crystal & symmetry & case & method & remark & result \\
\hline
MgScNS & P4/mmm, No. 123 & - & LAK & - & calculated lowest direct bandgap 1.359 eV \\
CaPd₂ & Imma, No. 74 & - & PET-OMat-S (machine-learned potential) & - & lowest Γ-point phonon frequency excluding acoustic modes (imaginary reported as negative) 43.71 cm^-1 \\
Ba₂PdAuP₂ & P6̄m2, No. 187 & at 2 GPa & rev-vdW-DF2 & - & lowest Γ-point phonon frequency excluding acoustic modes (imaginary reported as negative) 67.16 cm^-1 \\
Ta2P2TeSe & C2 & - & SG4 & - & density of electronic states g(E) within roughly 0.4 eV on either side of the Fermi level 0.452 states/eV per atom; ΔH_mix relative to TaPSe (Immm) and TaPTe (Immm) 28.39 meV per atom \\
Ba₂ZnO₃ & Immm, No. 71 & - & HSE06 & - & volumetric mass density 6.324 g cm⁻³; mean NN distance 2.375 Å; lattice parameter along the a axis 3.468 Å; b 5.315 Å; cell length c 11.06 Å; average Ba-site bond length (6 nearest neighbors) 2.688 Å \\
BaIr₂As₂ & I4/mmm, No. 139 & - & HISS & - & density of electronic states g(E) within roughly 0.2 eV on either side of the Fermi level 0.424 states/eV per atom \\
SrCu₂Sn₂ & C2/m, No. 12 & +2% uniaxial strain along [001], other dimensions held & r2SCAN+D3(BJ) & - & density of electronic states g(E) within roughly 0.2 eV on either side of the Fermi level 0.364 states/eV per atom; energy relative to the unstrained structure 3.350 meV per atom; uniaxial normal stress (compression negative) 2.546 GPa \\
YNiB₂ & Amm2, No. 38 & at 4 GPa & PBEsol+DMFT & - & largest long-lived d-shell local moment in the paramagnetic state 0.067 μ_B; largest instantaneous d-shell magnetic moment 1.073 μ_B; QP mass enhancement 1.092 \\
eta-AuSn₄ & Ccce, No. 68 & - & HSE12+SOC & - & density of electronic states g(E) within roughly 0.2 eV on either side of the Fermi level 0.364 states/eV per atom \\
SrAu2Al3 & P6/mmm & - & HSE12 & - & cell volume per atom 19.9 Å³ per atom \\
MgCdZn2S3Se & Cm & - & revTPSS & doubtful: it includes the strain energy of another functional's geometry & ΔH_mix relative to Cd₂Zn₂S₃Se (Cmm2) and Mg₂Zn₂S₃Se (Cmm2) 0.059 meV per atom \\
MgScAuCu & F4̄3m, No. 216 & - & MACE-MPA-0 (machine-learned potential) & - & E_f -0.49 eV atom⁻¹ \\